Formula & Symmetry & Case & experimental value & Method & Remark & Result \\
\hline
BiCuSe2 & Pnma, no. 62 & - & BiCuSe2 (phase not stated): formation enthalpy -105.9 kJ/mol, or -0.2744 eV/atom (298 K, EMF) & LDA & doubtful: it includes the strain energy of another functional's geometry & formation energy -0.21 eV per atom \\
LuCuO3 & Pnma & - & - & PBEsol & without LO-TO splitting & highest zone-center phonon frequency 645 cm⁻¹ \\
(101)-oriented La4PdRh surface & P4/mcc, no. 124 & d_slab = 4.7 Å & - & WC & - & density of states within about 0.2 eV of the Fermi level 1.125 states/eV per atom \\
(110)-oriented Sr3YZn4 surface & P4/mmm, no. 123 & d_slab = 5.3 Å & - & PET-MAD-S 1.6 (machine-learned potential) & - & surface energy 0.66 J/m² \\
BeZn4S5 & R3m & (11-20) surface, 7.4 Å film & - & r2SCAN+D3(BJ)-ATM & doubtful: it includes the strain energy of another functional's geometry & surface energy 0.62 J/m² \\
LaO6Sc3 & R3, no. 146 & Cu_{i}[0], pure-element reservoirs, 40-atom supercell & - & MACE-MPA-0 (machine-learned potential) & - & formation energy 2.79 eV \\
C3N6Sc2 & R-3c, no. 167 & Ga_{C}, 1 in every 12 substituted & - & HSE06 & - & calculated widest gap near the Fermi level 3.505 eV; calculated gap between filled and empty levels 0.784 eV; net spin moment of the cell 1 μB; largest spin moment on one atom 0.341 μB \\
(010)-oriented As2Mg2Pd3 surface & C2/m, no. 12 & d_slab = 9.2 Å & - & PBEsol & - & surface energy 1.18 J/m² \\
AlIrLa & Pnma, no. 62 & - & - & HSE06 & - & calculated band gap 0.00 eV \\
Bi5S3SbTe6 & Cm, no. 8 & - & - & LDA & - & calculated band gap 0.39 eV \\
C54 TiSi2 & Fddd & Mo substituting for Si, 1 in 24 & - & r2SCAN & - & lattice constant a 4.787 Å; lattice constant b 8.225 Å; lattice constant c 8.594 Å; mean distance from the doped site to its 10 nearest neighbours 2.685 Å; change in volume per atom 1.023 % \\
(11-20)-oriented BiCl6Li2Rb surface & R-3, no. 148 & d_slab = 13.1 Å & - & PBEsol & doubtful: the cells may differ in a second way, such as a distortion that only some of them made, so their differences needn't come from the stated change & distance between the film's outermost nuclei 11.13 Å \\
(11-20)-oriented CuMg6Pd2 surface & P-3m1, no. 164 & d_slab = 9.1 Å & - & HSE12s & doubtful & density of states within about 0.2 eV of the Fermi level 0.339 states/eV per atom \\
Cr3Si-type PtV3 & - & Fe_{V}, 1 in every 24 substituted & - & r2SCAN & doubtful & density of states within about 0.4 eV of the Fermi level 1.014 states/eV per atom; spin polarisation near the Fermi level -2.01 %; net spin moment of the cell 1.723 μB; largest spin moment on one atom 2.868 μB \\
(101)-oriented SnV2 surface & I4/mmm, no. 139 & d_slab = 15.2 Å & - & MS0 & - & work function 3.42 eV \\
HfS2SnTe2 & P-3m1, no. 164 & - & - & OFR2 & doubtful & density of states within about 0.4 eV of the Fermi level 0.197 states/eV per atom \\
(101)-oriented PtY5Zn4 surface & P4/mmm, no. 123 & d_slab = 13.8 Å & - & LDA & doubtful: it includes the strain energy of another functional's geometry & surface energy 1.61 J/m² \\
SeTe3W2 & P2/m, no. 10 & 2D form, N = 2 layers & - & rev-vdW-DF2 & - & electron affinity 3.55 eV \\
Co7Ge6Zr4 & Im-3m, no. 229 & V_{Co}[0] (4-fold site), pure-element reservoirs, 34-atom supercell & - & MACE-MPA-0 (machine-learned potential) & - & formation energy 1.32 eV \\
AuBaSbTe3 & P21/m, no. 11 & V_{Ba}[0], 24-atom host supercell & - & HSE06 & - & calculated gap between filled and empty levels 0.000 eV \\
Al2CuIr2MnZr2 & P-4m2, no. 115 & - & - & SG4 & - & density of states within about 0.4 eV of the Fermi level 0.520 states/eV per atom \\
ScNi4As2 & P42/mnm & - & - & r2SCAN & - & lattice constant a 7.046 Å; lattice constant c 3.709 Å \\
Al3Ge2Mg3Pd & P-62m, no. 189 & - & - & r2SCAN & - & density of states within about 0.4 eV of the Fermi level 0.213 states/eV per atom; shear modulus (Hill average) 45.19 GPa; Young's modulus (Hill average) 115.0 GPa; elastic constant C11 149.5 GPa; elastic constant C12 52.81 GPa; elastic constant C13 54.62 GPa \\
NaSnF2Cl & P21/m & (110) surface, 10.0 Å film & - & HSE06 & - & electron affinity 1.84 eV \\